First-principles data

1. slab model of the monoclinic Hf0.5Zr0.5O2 (001) surface (P21/c, free-standing, 12 cation layers), alternating Hf/Zr atomic layers, clean surfaces: r2SCAN+rVV10 (remark: not checked against measurements) effective coordination number in cation layer 7, counted from the surface with the higher vacuum level 6.7, effective coordination number in cation layer 8, counted from the surface with the higher vacuum level 6.7, effective coordination number in cation layer 9, counted from the surface with the higher vacuum level 6.7, effective coordination number in cation layer 10, counted from the surface with the higher vacuum level 6.6, effective coordination number in cation layer 11, counted from the surface with the higher vacuum level 6.3, effective coordination number in cation layer 12, counted from the surface with the higher vacuum level 4.9
2. Ba2TiO4 in the Ruddlesden-Popper structure, (001) film at +2% biaxial strain, space group Cmcm, the ideal Ruddlesden-Popper cell's axes a ≤ b: r2SCAN+rVV10 (remark: not checked against measurements) lattice constant a 4.080 Å, b-axis length 4.080 Å, c lattice parameter 13.083 Å, V/f.u. 108.91 Å3, average bond angle at the anions bridging octahedra 174.6 degrees
3. amorphous In-Ga oxide (In:Ga = 1:1), O atom (of a hydroxyl; neighbours In at 2.13 Å (which has 6 O), In at 2.13 Å (5 O); H at 0.982 Å; 0.98 Å from the defect) at interstitial H (charge +1; as a hydroxyl; nearest metals Ga at 2.4 Å, In at 2.7 Å, In at 2.8 Å, Ga at 3.1 Å and Ga at 3.3 Å): LAK on r2SCAN geometries (remark: such values missed their lab check; a learned potential made the glass) ¹⁷O quadrupole coupling constant (C_Q) 6.67 MHz, η (EFG) 0.80
4. bare AlN(10-10), band of the antisymmetric Al-N stretch of N bonded to three Al and Si (mixed with the skeletal bend at Al bonded to four N; one mode per cell) at the reacting site after the step SiMe3(NMe2) → SiMe3* + NMe2*, simulation cell of 0.9 nm²: r2SCAN+rVV10 (remark: not checked against measurements; the product may have lower forms) IR band intensity per simulation cell (electric field along the surface normal) 0.0 km/mol
5. a-InGaZnO4 cooled at a rate of 270 × 10¹² K/s, In atom (with a share of the trapped electrons; neighbours O at 2.06, 2.15 and 2.63 Å; nearest metal In at 2.83 Å; 3.51 Å from the defect) at an O vacancy holding one H (charge -1; as H on metal; the missing O was bonded to 2 In, 1 Ga and 1 Zn; nearest metals Ga at 1.8 Å, Zn at 1.9 Å, In at 2.3 Å, In at 3.5 Å and In at 3.6 Å): DFT-r2SCAN (remark: not checked against measurements; a learned potential made the glass; metals trap two of the electrons, and in HSE06 such forms are almost never as stable as charge +1; includes a lasting rearrangement of the glass; without the cell's charged background, about 0.2 eV higher per unit of positive charge; with the core hole its sign may differ) initial-state contribution to the In 1s binding energy shift from the average over In atoms in the defect-free film 0.57 eV, initial-state In 1s core-level shift (CLS) from the same atom's binding energy in the pristine structure 0.61 eV
6. otherwise H-covered Si0.75Ge0.25(001)-2×1, reaction SiHCl3(g) → SiHCl2* + Cl* (dissociative adsorption) at the two atoms of one dimer (bare Si and bare Si), 2.41 nm² cell: transition-state theory on HSE06-D3(BJ)//r2SCAN+rVV10 with a ωB97M-V cluster correction (remark: r2SCAN+rVV10 missed its lab check on barriers; one random arrangement of the alloy) log10 k_ads→TS (k in s⁻¹) at 800 °C 10.8, log10 k_ads→TS (k in s⁻¹) at 1000 °C 11.0
7. INT2 for Hf–O bond cleavage in Hf(OH)3-OHf(OH)3 (HfO2 cluster model) by aqueous H2PO4⁻, 3 further explicit waters, etchant at 1 mol/L, a path on which the metal first binds the new group; at this point: with the bond whole and a new group other than water on the metal: B3LYP-D4/C-PCM distance between the central Hf and the leaving O 1.997 Å
8. zinc-blende SeZn (F-43m), Ta(Zn): DFT-HSE06 ZPL (e⁻ capture at q = +2) 1.56 eV, lattice reorganization energy λ (e⁻ capture, initial q = +2) 0.28 eV, average phonon energy for electron capture in charge state +2 25 meV, S (Huang–Rhys, lower bound) for e⁻ capture at q = +2 11.6, classical activation energy for non-radiative electron capture by a centre of charge +2 1.43 eV, free-to-bound emission peak (radiative electron capture, initial q = +2) 1.28 eV
9. gas-phase EI fragmentation pathway CClBr2I + e⁻ → CClBr2 + I⁺ + 2e⁻: CCSD(T)//ωB97X-D3(BJ) minimum energy thermochemically required for the reaction at 0 K 11.90 eV
10. Al_6 cluster adsorbed on Ru(0001), no reaction with the surface: DFT-PBEsol (remark: the same calculation in r2SCAN+rVV10 missed its lab check; a much lower form may have been missed; a larger cell may hold a lower, longer shape) energy of the heaped or upright form less the flat-lying form 3.32 eV
11. wurtzite Al0.67Sc0.33N with substitutional Mg (4.17% of cations) and substitutional O (4.17% of anions), 0 GPa, Al30Sc16Mg2N46O2 quasirandom supercell, single configuration: r2SCAN+rVV10 (Z*_11 + Z*_22)/2 of Al, mean, with axis 3 along c 2.63 e, mean transverse (Born) effective charge Z*_T of Al for displacement and polarization along c 2.75 e, (Z*_11 + Z*_22)/2 of Sc, mean, with axis 3 along c 3.01 e, mean transverse (Born) effective charge Z*_T of Sc for displacement and polarization along c 3.29 e, (Z*_11 + Z*_22)/2 of Mg, mean, with axis 3 along c 1.90 e, mean transverse (Born) effective charge Z*_T of Mg for displacement and polarization along c 2.12 e
12. a-Al2O3 (7.2 OH/nm²), reaction O-H* + RuCpEt(CO)2 → O-Ru(C5H5)(CO)2* + C2H6 (RuCpEt(CO)2 = dicarbonyl(cyclopentadienyl)(ethyl)ruthenium), 1.11 nm² supercell, gas pressure 10 Pa: transition-state theory on optB88-vdW//r2SCAN+rVV10 (remark: r2SCAN+rVV10 missed its lab check on sticking probabilities; includes a surface proton's move; one patch of a glass that a learned potential made; the saddle may be that of another motion; the slab has a lower form; with estimated vibrations) log k (base 10, k in s⁻¹) for the surface reaction from the adsorbed state at 250 °C -2.4
13. 4H-CSi (P63mc), O(C)–B(C) complex, 4H polytype, charge +1, Cs symmetry, atom: the defect's B, with 4 Si as neighbours: DFT-r2SCAN largest wavenumber from the one-atom partial Hessian (rest of the lattice frozen) 885 1/cm, single-atom vibrational frequency along the axis of intermediate stiffness with all other atoms frozen 828 1/cm, Einstein wavenumber along the softest principal axis (all other atoms fixed) 723 1/cm
14. gaseous Mo(Me-amd)2, name: bis(N,N'-dimethylacetamidinato)molybdenum: binary-encounter-Bethe (BEB) theory on Hartree-Fock orbitals with an ωB97M-V threshold (remark: not checked against measurements; Hartree-Fock's electronic state may differ from DFT's) Maxwellian-averaged ionization rate coefficient at an electron temperature of 2 eV 1.9e-15 m³/s, Maxwellian-averaged ionization rate coefficient at an electron temperature of 3 eV 1e-14 m³/s, Maxwellian-averaged ionization rate coefficient at an electron temperature of 5 eV 5.2e-14 m³/s, Maxwellian-averaged ionization rate coefficient at an electron temperature of 10 eV 2.4e-13 m³/s
15. 4-layer stack of H-MoTe2 in AbA BaB AbA BaB stacking, stacking sequence read from the bottom up, capital letters denote anions: optB86b-vdW (remark: not checked against measurements) lattice parameter fixed to that of the isolated monolayer 3.518 Å, binding energy per interface between layers 26.14 meV/Å², out-of-plane potential difference (top minus bottom, in vacuum) 0.0 mV, 2D polarization P_z (+z upward, normal to the layers) 0.000 pC/m
16. gaseous Co(CO)3(NO), N2 bath gas at 100 Pa, reactant at 10 Pa: unimolecular rate theory on ωB97M-V//PBE0-D3(BJ) (remark: this method missed its lab check on main-group rates; spin-contaminated) log10 of the upper limit to the total single-step unimolecular decomposition rate in s⁻¹ at 100 °C 0.6, log10 of the upper limit to the total single-step unimolecular decomposition rate in s⁻¹ at 200 °C 3.1, log10 of the upper limit to the total single-step unimolecular decomposition rate in s⁻¹ at 300 °C 4.5, log10 of the upper limit to the total single-step unimolecular decomposition rate in s⁻¹ at 400 °C 5.4, temperature for an upper-limit total one-step unimolecular decomposition rate of 0.01 s⁻¹ 40 °C
17. t-ZrO2 (110) slab in vacuum (P42/nmc, 6 cation layers), indexed with a = 3.6 Å, b = 3.6 Å, c = 5.2 Å, 2 × (O → NH) per 26 Å² on each surface: r2SCAN+rVV10 (remark: not checked against measurements; it may have no barrier to the lower form; only metastable) magnitude of the in-plane cation–anion polar displacement at the film center 0.063 Å, absolute out-of-plane polar displacement of the cations with respect to the anions at mid-film 0.000 Å
18. the first transition state in the aqueous cleavage of the Ge-H bond of Ge(OH)3-H by HF2⁻, 3 further explicit waters, etchant at 1 mol/L, associative path; at this point: Ge-F forms: ωB97M-V/SMD//B3LYP-D4 Wiberg bond order (WBO) of the germanium–hydrogen bond to the leaving group 0.88, intrinsic atomic orbital partial charge on the central germanium atom 1.48 e, IAO atomic charge on the departing H atom -0.10 e, Wiberg bond order (WBO) of the forming germanium–fluorine bond 0.10
19. adsorbate-free Si(001)-(2×1), reaction SiH2Cl2(g) → SiHCl2* + H* (dissociative adsorption) at the two atoms of one dimer (bare Ge and bare Ge), surface supercell of 2.36 nm²: r2SCAN+rVV10 (remark: this method missed its lab check on barriers) ΔE‡ (from the adsorbed state) 0.52 eV, relative energy of the transition state (zero = separated reactants) 0.06 eV, reverse barrier 1.81 eV, ΔE‡_overall, largest rise from any state to a subsequent one 0.52 eV
20. Fe + W system (two neutral atoms in free space), sign convention: + for a positive W end, state: lowest found: scalar-relativistic r2SCAN dipole moment at R = 0.7 Å 0.59 D, dipole moment at R = 0.8 Å 0.50 D, dipole moment at R = 0.9 Å 0.64 D, dipole moment at R = 1 Å 0.74 D, dipole moment at R = 1.1 Å 0.22 D, dipole moment at R = 1.2 Å 0.14 D
21. gaseous Cu(acac)(NH3), name: (acetylacetonato)(ammine)copper: ωB97M-V//ωB97X-D3(BJ) (remark: not checked against measurements; the ion is at best metastable; a dipole-bound anion wouldn't show in this basis) EA_ad (anion is a loosely bound fragment complex) -0.59 eV
22. AgO (P42/mmc), r2SCAN structure: LAK areal ballistic conductance for transport normal to the (001) plane 0.505 ×10¹⁵ S/m², areal ballistic conductance for transport normal to the (100) plane 0.340 ×10¹⁵ S/m², areal ballistic conductance for transport normal to the (110) plane 0.354 ×10¹⁵ S/m², areal ballistic conductance for transport normal to the (101) plane 0.419 ×10¹⁵ S/m², areal ballistic conductance for transport normal to the (111) plane 0.401 ×10¹⁵ S/m²
23. monoclinic Hf0.5Zr0.5O2, space group P21/c, doped with calcium (6.25% of cation sites) and containing 3.12% compensating oxygen vacancies, 0 GPa, Hf15Zr15Ca2O62 quasirandom supercell, single configuration: DFT-HSE06 (remark: not checked against measurements) computed bandgap energy (counting any defect levels) 5.38 eV
24. As dangling bond (back-bonds to one As, one Ga and one In) near Al2O3 on In0.5Ga0.5As(001) with an As-terminated surface, 1.4 Å into the In0.5Ga0.5As from interface 2, the lower As-terminated (001) face of In0.5Ga0.5As against Al2O3, total charge 0, reaction: As• + H2 → As-H + H: DFT-r2SCAN (remark: one path at one site in one model; the released atom ends up bonded, not free; the end was held apart, and is no minimum; not checked against measurements) final-state energy on the reaction path, measured from the unreacted neutral dangling bond and isolated H2 0.49 eV